Calculated properties

HSE06 predicts that SrHOCl (P63mc) (+1.5% biaxial strain in the (11-20) plane) has an out-of-plane strain normal to (11-20) of -1.059 %.
r2SCAN predicts that intermetallic Hf2Ni3CuAl2 (P3m1, no. 156) (at 9 GPa) has a volumetric change of -4.862 %.